First-principles data

Pt₂AgCu₄(112̄0) surface in R3m, rhombohedral, 5.4 Å film by DFT-HSE06 (remark: doubtful: it includes the strain energy of another functional's geometry) => surface energy 1.59 J/m2
Sn₂Si₃C₄Ge(0 1 0) surface in Imm2, orthorhombic, 6.9 Å film by r2SCAN+SOC => work function 4.87 eV
SrCa₂Zn₂(1 0 0) surface in Cmmm, orthorhombic, 6.6 Å film by DFT-PBEsol => surface energy 0.66 J/m2
LaNiAgSi₂ in P4/nmm, tetragonal by r2SCAN+rVV10 => density of states within about 0.2 eV of the Fermi level 0.326 states/eV per atom
VPt3 in Pm-3m, (311) surface, 5.8 Å film by DFT-PBEsol => work function 5.03 eV
MgIr2In in Fm-3m, neutral Mg-on-In antisite, 32-atom cell by DFT (LDA) => density of states within about 0.4 eV of the Fermi level 0.457 states/eV per atom
Pb₇S₂Te₅ in P1̄, triclinic, Na-for-Pb substitution (next to 6 Te), 1 in 14 by r2SCAN+SOC (remark: doubtful: it includes the strain energy of another functional's geometry) => substitution energy -0.75 eV
Ru5Pt7 in Cm, neutral Pt vacancy (site 1 of 7), 36-atom cell, Pt-rich by DFT-PBEsol => formation energy 1.71 eV
Hf₅S₆Se₂Te₂ in Cm, monoclinic, neutral Hf self-interstitial, 30-atom cell, from the pure elements by vdW-DF2 (remark: doubtful: it includes the strain energy of another functional's geometry) => formation energy 0.13 eV
MgBePb₂P₄ in I4̄, tetragonal by SevenNet-0 (machine-learned potential) => bulk modulus 52 GPa
TaWS₃Se, P-for-S substitution (site 1 of 3) in a sheet, 1 in 18 by DFT-HSE06 => density of states within about 0.4 eV of the Fermi level 0.274 states/eV per atom
Ag₂SnS₂Te(1 0 0) surface in Cmc2₁, orthorhombic, 12.3 Å film by DFT-r2SCAN => ionization potential 5.51 eV